First-principles data

[PBE0-D3(BJ)] gas-phase reaction PtI → Pt + I (remark: not checked against measurements; spin-orbit coupling is treated only roughly; a ground state's spin is unsure): BDE_298 = 231.9 kJ/mol, entropy of reaction, ΔS_rxn (T = 298 K, P = 1 bar) = 97 J/(mol K)
[PBE0-D3(BJ)//ωB97X-D3(BJ)] gaseous AsH2(OH), name: hydroxyarsine (remark: not checked against measurements; more diffuse functions might bind the anion more; the ion is at best metastable): adiabatic electron affinity (EA_a) = -0.33 eV, E(neutral) − E(anion) at the anion's equilibrium geometry = 0.27 eV
[PBEsol ΔSCF on r2SCAN geometries] diamond cubic elemental silicon, B substitutional paired with a Sb substitutional (B_Si–Sb_Si), charge 0, atom: Si with 3 Si at 2.34 to 2.35 Å and 1 Sb at 2.58 Å, 2.6 Å from the defect (remark: such values missed their lab check; one k-point can split like atoms by about 0.3 eV; the frozen core may make Si's shifts 10 to 20% too large): binding-energy shift of the Si 2p photoemission peak from its position in the defect-free material = 0.23 eV
[transition-state theory on rev-vdW-DF2//r2SCAN+rVV10] methylated amorphous SiO2 (a model of SiOCH), with 2.8 Si-CH3 and 1.4 OH per nm², reaction O-[C3H9Si]* + HfCl4 → O-HfCl3* + [C3H9Si]Cl at a full inhibitor layer of (dimethylamino)trimethylsilane (bound by SiMe3(NMe2) + H* → SiC3H9* + C2H7N; 0.7 per nm²), 1.45 nm² cell, gas at 10 Pa (remark: not checked against measurements; one patch of a glass that a learned potential made; the slab may have a lower form; with estimated vibrations): log10 of the forward rate constant from the adsorbed state (s⁻¹) at 250 °C = -0.3
[HSE06//r2SCAN+rVV10] surface-hydroxylated m-ZrO2(-111) having 4.5 bridging hydroxyls (OH) per nm² and then taking up 4.5 HCl/nm², removal of one surface atom as H2O(g), cell area 1.33 nm² (remark: not checked against measurements; a rebuilt layer, which a real surface needn't reach; an upper bound): E_removal (easiest site found, any ligands from the surface) = 1.03 eV
[harmonic transition-state theory on rev-vdW-DF2] formation of surface-bound cyclopentadiene and H* from cyclo[CH2CH2CHCHCH]* on CoSi2(110) terminated by both cobalt and silicon (remark: this method missed its lab check on barriers; the barrier may be too low, as DFT didn't follow the whole path): log10(kf/s⁻¹) at 200 °C = 6.9, log10(kf/s⁻¹) at 300 °C = 7.9, log10(kf/s⁻¹) at 400 °C = 8.5, 300 °C reverse rate constant per site at unit coverages, log10(k/s⁻¹) = 7.1
[r2SCAN+rVV10] amorphous GeO2, reaction Ge-O + HF → Ge-F + H-O of one molecule with one Ge-O bond, at one 1.73 Å bond picked for a low transition state, with the attacked Ge bonded to 4 O, and the leaving O to 2 Ge at an angle of 130° to the bond, at the transition state (remark: a learned potential made the glass; other bonds change too; the attacked bond doesn't fully break): distance between the attacked Ge and the leaving O = 1.81 Å, Ge–F distance (attacked atom to the molecule's F) = 2.70 Å, interatomic distance between the reacting molecule's F and the migrating H = 1.28 Å, distance between the leaving O and the transferred H = 1.11 Å
[optB88-vdW//rev-vdW-DF2] CH3I on the (111) surface of copper (remark: the same calculation in rev-vdW-DF2 missed its lab check): chemisorption or physisorption energy (negative if bound) = -0.60 eV, formation energy w.r.t. CH4(g) + HI(g) + H2(g) = 0.03 eV
[r2SCAN] cubic InAs (indium monoarsenide) [F-43m], decohesion between adjacent (110) planes, interlayer spacing 2.16 Å at the cut, mixed In/As termination on both faces: unrelaxed E_sep (opening δ = 1.05 Å) = 1.038 J/m^2, unrelaxed E_sep (opening δ = 1.4 Å) = 1.356 J/m^2, unrelaxed E_sep (opening δ = 1.9 Å) = 1.647 J/m^2, unrelaxed E_sep (opening δ = 2.6 Å) = 1.837 J/m^2, unrelaxed E_sep (opening δ = 3.6 Å) = 1.917 J/m^2, rigid separation energy in the large-separation limit = 1.941 J/m^2
[B2GP-PLYP-D3(BJ)//ωB97X-D3(BJ)] vapor-phase elimination of atomic Br from MoBr2(CO)3 to give MoBr(CO)3 (remark: not checked against measurements; a ground state's spin is unsure): bond dissociation energy (BDE) at 0 K = 2.63 eV
[LC-ωPBE-D3(BJ)/SMD//B3LYP-D4 with no outer waters] the aqueous conversion of [YF2(H2O)6]⁺ (dodecahedral, singlet) to [YF2(H2O)5]⁺ (pentagonal bipyramidal, singlet), balanced by liquid water (remark: not checked against measurements): standard Gibbs free energy change at 25 °C = -6.1 kJ/mol
[RPBE-D3//r2SCAN+rVV10] AlMe2Cl adsorbed on amorphous InGaZnO4 with 6.9 OH per nm², undissociated, 0.86 molecules/nm² (remark: not checked against measurements; one small patch, and a learned potential made the glass; the surface is metastable, as it has a lower form; a bond of the surface opens): E_ads (vs. ½ [AlMe2Cl]2) = -1.28 eV
[RPBE ΔSCF on r2SCAN+rVV10 geometries] bare TiN(100), surface Ti atom (bonded to 5 N, and to S of the adsorbate; 0.1 Å below the adsorbate-free surface's top heavy atom) beside intact adsorbed EtSH, coverage 0.86 per nm² (remark: its lab check passed, but had no case like this; its calibration, in a metal, may not carry over): Ti 2p3/2 XPS peak position on a Fermi-referenced binding-energy scale calibrated with one measured line = 454.81 eV
[r2SCAN] Ni5Al3 [Cmmm], Cl on Ni's site, the 4e Ni site, with the a axis shorter than b (remark: not checked against measurements): defect formation energy relative to the lowest-energy Cl site at the Ni-rich limit where a native defect becomes spontaneous = 0.66 eV, defect formation energy relative to the lowest-energy Cl site at the Al-rich limit where a native defect becomes spontaneous = 0.00 eV, relative formation energy of Cl (most stable site = 0) at chemical potentials midway between the two limits = 0.21 eV
[HSE06 on r2SCAN geometries] glassy In2O3, O atom (bonded to 4 In; 2.45 Å from the defect) at an O vacancy holding one H (charge +1; as H on metal; the missing O was bonded to 4 In; nearest metals In at 2.0 Å, In at 2.1 Å, In at 2.4 Å, In at 2.4 Å and In at 3.7 Å) (remark: such values missed their lab check; a learned potential made the glass): ¹⁷O NMR quadrupolar coupling parameter C_Q = -2.18 MHz
[r2SCAN+rVV10//rev-vdW-DF2] O3* → O2* + O* on Ru(10-15) (remark: not checked against measurements): reaction energy at infinite separation of the adsorbed species = -3.54 eV